Within HSE06-D3(BJ)//r2SCAN+rVV10, the reaction Sn-O-H* + ZrCl4 → Sn-O-ZrCl3* + HCl (next cycle's ligand exchange; following O-H* + SnCl4 → O-SnCl3* + HCl and then O-SnCl3* + H2O → O-SnCl2(OH)* + HCl and then O-SnCl2(OH)* + H2O → O-SnCl(OH)2* + HCl and then O-SnCl(OH)2* + H2O → O-Sn(OH)3* + HCl; the grafted Sn is bonded to one O and one OH of the surface) on (101)-oriented alpha-cristobalite SiO₂ with a silanol number of 4.9 OH/nm2 (all single silanols) (1.63 nm² cell) (remark: not checked against measurements; includes a rearrangement of the surface; the starting surface has a lower form) is found to have an energy change on reactant adsorption (adsorbed minus separated) of -1.85 eV.
Within HSE06-D3(BJ)//r2SCAN+rVV10, the etch step (*Ge)2(*GeH)Ge(CH3) + HF(g) → (*Ge)2GeF(CH3) + *GeH2 (HF breaking the Ge-Ge dimer bond) on Ge(100)-(2×1), with one H on each dimer atom (1.28 nm² cell) (remark: not checked against measurements) is found to have an energy change on adsorption of the intact reactant (negative if bound) of -0.17 eV and a product energy minus the sum of the isolated reactant energies of -0.25 eV.
The etch step (*N)2(*NH)SiF + HF(g) → (*N)2SiF2···*NH2 (HF adding across the Si-N back bond (to *NH); biaxially strained by -2%) on (0001) surface of β-Si₃N₄ terminated by NH₂ (6.0 nm⁻²) and NH (6.0 nm⁻²) (1.44 nm² cell) was studied in HSE06-D3(BJ)//r2SCAN+rVV10 (remark: not checked against measurements), where its energy change on adsorption of the intact reactant (negative if bound) equals -0.71 eV.
Within RPBE//r2SCAN+rVV10, the etch step (*Si)SiI3 + HF(g) → *SiH + SiI3F(g) (HF breaking the last Si-Si back bond) on (111)-oriented silicon in which every top surface atom carries one H atom (1.15 nm² cell) (remark: not checked against measurements) is found to have an energy change on adsorption of the intact reactant (negative if bound) of -0.05 eV, an overall reaction energy (isolated reactants to isolated products) of -1.58 eV, a relative energy of the adsorbed product state (separated reactants = 0) of -1.39 eV and an E_des of the gaseous product of -0.18 eV.